r²SCAN+rVV10 run on PN5S3F2 [R3m] finished: density = 2.29 g/cm³, decomposition energy (negative if stable) = 510 meV/atom, cohesive energy of the solid = 3.72 eV atom⁻¹
r2SCAN meta-GGA run on alpha-Ta2C, NM calculation finished: density = 15.01 g/cm³, cohesive energy of the solid = 8.49 eV atom⁻¹, N(EF) = 0.209 per eV per atom; vs measured: Ta2C (P-3m1): density 15 g/cm³; Ta2C (hexagonal): cohesive energy 8.58 eV per atom (atomization energy from thermochemical data at 298 K)
r2SCAN meta-GGA run on Mn4Co4GeSi3 [Pm] finished: density = 6.92 g/cm³, decomposition energy (negative if stable) = 19 meV/atom, cohesive energy of the solid = 4.54 eV atom⁻¹, N(EF) = 0.17 per eV per atom
r²SCAN+rVV10 run on monoclinic RuAsTe [P2_1/c] finished: density = 8.52 g/cm³, decomposition energy (negative if stable) = -51 meV/atom, cohesive energy of the solid = 4.58 eV atom⁻¹; vs measured: density 8.58 g/cm³ (arsenopyrite type, 298 K, X-ray density)
r2SCAN meta-GGA run on orthorhombic Ca2BN2F [Pnma] finished: density = 2.76 g/cm³, decomposition energy (negative if stable) = -20 meV/atom, cohesive energy of the solid = 5.57 eV atom⁻¹; vs measured: density 2.745 g/cm³ (orthorhombic, from X-ray cell)
r2SCAN meta-GGA run on BaZnOSe [Cmcm] finished: density = 5.91 g/cm³, decomposition energy (negative if stable) = 25 meV/atom, cohesive energy of the solid = 4.21 eV atom⁻¹
r2SCAN meta-GGA run on CuPt-type InGaP2 finished: density = 4.46 g/cm³, decomposition energy (negative if stable) = 41 meV/atom, cohesive energy of the solid = 3.41 eV atom⁻¹
r2SCAN meta-GGA run on hexagonal titanium tin nitride (Ti3SnN2) [P6_3/mmc] finished: density = 6.37 g/cm³, decomposition energy (negative if stable) = 34 meV/atom, cohesive energy of the solid = 5.87 eV atom⁻¹, N(EF) = 0.57 per eV per atom
r²SCAN+D4 run on monoclinic Ag2IF·H2O [P2_1] finished: density = 5.68 g/cm³, decomposition energy (negative if stable) = -13 meV/atom
r2SCAN meta-GGA run on orthorhombic scandium zirconium oxide (Sc2ZrO5) [Cmc2_1] finished: density = 4.02 g/cm³, decomposition energy (negative if stable) = 22 meV/atom, cohesive energy of the solid = 7.27 eV atom⁻¹
r2SCAN meta-GGA run on DyCu2Ga2 [I4/mmm] finished: density = 8.49 g/cm³, decomposition energy (negative if stable) = 14 meV/atom, N(EF) = 0.46 per eV per atom
r²SCAN+rVV10 run on Nb2H [C222] finished: density = 7.98 g/cm³, decomposition energy (negative if stable) = 11 meV/atom, cohesive energy of the solid = 5.49 eV atom⁻¹, N(EF) = 0.57 per eV per atom
r2SCAN meta-GGA run on BaCaSn2 [Amm2] finished: density = 4.84 g/cm³, decomposition energy (negative if stable) = 41 meV/atom, cohesive energy of the solid = 3.42 eV atom⁻¹, N(EF) = 0.34 per eV per atom
r²SCAN+rVV10 run on rhombohedral IrAl31Sb8As24 [R3m] finished: density = 4.08 g/cm³, decomposition energy (negative if stable) = 91 meV/atom, cohesive energy of the solid = 3.87 eV atom⁻¹
r2SCAN meta-GGA run on PrGaO3 [Pnma] finished: density = 7.33 g/cm³, decomposition energy (negative if stable) = -10 meV/atom; vs measured: density 7.399 g/cm³ (perovskite, from unit-cell volume)
r2SCAN meta-GGA run on monoclinic ThGeN [P2_1/m] finished: density = 8.63 g/cm³, decomposition energy (negative if stable) = -56 meV/atom, cohesive energy of the solid = 6.18 eV atom⁻¹, N(EF) = 0.35 per eV per atom
r²SCAN+rVV10 run on orthorhombic dysprosium bismuth selenide (DyBiSe3) [Pnma] finished: density = 7.74 g/cm³, decomposition energy (negative if stable) = 56 meV/atom
HSE06 hybrid DFT run on Zn3Ni36MnO40 [P-1] finished: density = 6.78 g/cm³, decomposition energy (negative if stable) = 14 meV/atom
r2SCAN meta-GGA run on monoclinic Zr2Se2S [C2/m] finished: density = 5.56 g/cm³, decomposition energy (negative if stable) = 20 meV/atom, cohesive energy of the solid = 5.55 eV atom⁻¹, N(EF) = 0.50 per eV per atom
r2SCAN meta-GGA run on tetragonal Sr3SiO5 [I4/mcm] finished: density = 4.83 g/cm³, decomposition energy (negative if stable) = 11 meV/atom, cohesive energy of the solid = 5.89 eV atom⁻¹
DFT (PBEsol) run on HfTaAl6 [P4/mmm] finished: density = 6.67 g/cm³, decomposition energy (negative if stable) = 6 meV/atom, N(EF) = 0.21 per eV per atom
r2SCAN meta-GGA run on rock salt ScN [Fm-3m] finished: density = 4.30 g/cm³, cohesive energy of the solid = 6.58 eV atom⁻¹; vs measured: density 4.21 g/cm³ (cubic, theoretical (fully dense) density), cohesive energy 6.7 eV per atom (rock-salt)
r²SCAN+rVV10 run on orthorhombic KTeF5 [Pbcm] finished: density = 3.78 g/cm³, decomposition energy (negative if stable) = -36 meV/atom, cohesive energy of the solid = 3.73 eV atom⁻¹; vs measured: density 3.57 g/cm³ (single crystal, X-ray density)
r²SCAN+rVV10 run on tetragonal lanthanum indium nitride (La4In2N) [I4/mmm] finished: density = 6.29 g/cm³, decomposition energy (negative if stable) = 125 meV/atom, cohesive energy of the solid = 4.68 eV atom⁻¹, N(EF) = 0.53 per eV per atom
r2SCAN meta-GGA run on monoclinic CuZnAuSiTeSe2S [P2_1] finished: density = 5.95 g/cm³, decomposition energy (negative if stable) = 135 meV/atom, cohesive energy of the solid = 3.31 eV atom⁻¹
r²SCAN+rVV10 run on monoclinic La2(CN2)3 [C2/m], NM calculation finished: density = 4.06 g/cm³, cohesive energy of the solid = 6.44 eV atom⁻¹
r2SCAN meta-GGA run on rhombohedral Ba2ZnTeO6 [R-3m] finished: density = 6.63 g/cm³, decomposition energy (negative if stable) = -41 meV/atom, cohesive energy of the solid = 4.69 eV atom⁻¹
r²SCANh run on triclinic Ca16Sn15SiO48 [P-1] finished: density = 5.54 g/cm³, decomposition energy (negative if stable) = 26 meV/atom
r2SCAN meta-GGA run on La6CoPb2 [Amm2] finished: density = 7.56 g/cm³, decomposition energy (negative if stable) = 50 meV/atom, cohesive energy of the solid = 4.20 eV atom⁻¹, N(EF) = 0.66 per eV per atom
r²SCAN+D4 run on orthorhombic GeTe [Pnma] finished: density = 5.79 g/cm³, decomposition energy (negative if stable) = 47 meV/atom; vs measured: GeTe (R3m): density 6.14 g/cm³
r²SCAN+rVV10 run on tetragonal ErAsSe [P4/nmm] finished: density = 8.35 g/cm³, decomposition energy (negative if stable) = 17 meV/atom, N(EF) = 0.13 per eV per atom
r2SCAN meta-GGA run on triclinic Na3Mg4InSi8O22F2 [P1] finished: density = 3.25 g/cm³, decomposition energy (negative if stable) = -10 meV/atom, cohesive energy of the solid = 5.81 eV atom⁻¹